Q: What does PBEsol give for a (11-20) film of PtPd2Te6 (thickness ≈ 10 Å, indexed as {10-10} in the underlying hexagonal cell, Se substituted for the outermost Te)?
A: The mean distance to the closest neighbouring atom is 2.593 Å, the distance between the outermost atomic planes is 8.602 Å and the substituent–host NN distance in the slab is 2.517 Å.

Task: estimate the r2SCAN result for the (10-10) face of Ca3Mg4 [P6_3/m] (8.1 Å thick layer).
Answer: mean distance to the closest neighbouring atom 3.225 Å, slab thickness between the outermost nuclei 7.592 Å and minimum atomic pair distance r_min 3.031 Å